monoclinic Nb2Cs3S11 in P2_1/c by HSE06 hybrid DFT => theoretical bandgap 2.39 eV
monoclinic HfTlH2Cl8 in C2/m by r²SCAN+rVV10 => visible light transmittance of a 10 nm film 92 %, spectral extent of optical hyperbolicity 1.12 eV, average interband contribution to Im(ε) in the 800–2500 nm range 0.05
monoclinic CeH2Cl6 in C2/c by r²SCAN+SOC => bandgap (r2SCAN, SOC included) 1.41 eV
Sr2Au3Ga4Sn in P-4m2 by r2SCAN meta-GGA => plasma energy ħω_p 4.92 eV, rms Fermi velocity ⟨v_F²⟩^(1/2) 7.43 ×10⁵ m/s, product of electrical resistivity ρ and carrier mean free path λ 15.5 ×10⁻¹⁶ Ω m², minimum plasma energy ħω_p 3.50 eV, ħω_p (max) 5.49 eV, resistivity–mean free path product along the best axis 12.5 ×10⁻¹⁶ Ω m²
monoclinic SrTl2F8 in C2/m by r2SCAN meta-GGA => volume per atom 13.0 Å³/atom
orthorhombic Ga5Pt3Ba2 in Ibam by r2SCAN meta-GGA => real part of the dielectric constant at a wavelength of 633 nm -6.5, imaginary relative permittivity (2nk) at 633 nm 15
cubic GaSi64 in P-43m by r2SCAN meta-GGA => shortest Si–Si distance 2.35 Å, nearest-neighbour Ga–Si distance 2.49 Å
tetragonal Au4AgNb in P4/mmm by r2SCAN meta-GGA => C11 179 GPa, C12 124 GPa, C13 144 GPa, C33 173 GPa, C44 49.0 GPa, C66 30.6 GPa
monoclinic Al4Au2Zr3 in C2/m by r2SCAN meta-GGA => nearest-neighbour Au–Al distance 2.52 Å, nearest-neighbour Zr–Al distance 2.93 Å
cubic In2Ba6OF in Fm-3m by r²SCAN+rVV10 => mean Bader atomic volume of barium 31.1 Å³, mean Bader atomic volume of indium 58.0 Å³, mean Bader atomic volume of oxygen 15.4 Å³, mean Bader atomic volume of fluorine 14.6 Å³
orthorhombic Cu4Bi4S9 in Pnma by r2SCAN meta-GGA => conduction-band effective mass along b 0.29 m0, electron effective mass along a 3.3 m0, electron effective mass along the c axis 3.4 m0
triclinic Pu3RhK2O12 in P1 by r²SCAN+U => convex hull distance ΔE_hull 166 meV/atom, density ρ 5.84 g cm⁻³
tetragonal ScCuTe2 in P-42_1m by r²SCAN+rVV10 shifted to the HSE06 gap => refractive index perpendicular to the c axis at 589 nm 4.33, refractive index along the c axis at 589 nm 4.00
monoclinic MnSrF5 in C2/c by r²SCAN+U => C11 130 GPa, C12 26.8 GPa, C13 51.3 GPa, C22 110 GPa, C23 57.4 GPa, C33 84.7 GPa
rhombohedral Sc8AsP3Se4 in R-3m by r2SCAN meta-GGA => theoretical bandgap 0.00 eV
rhombohedral SnBi3K3S8 in R-3m by r²SCAN+rVV10 => electron effective mass in the ab plane 0.49 m0, electron effective mass along the c axis 0.70 m0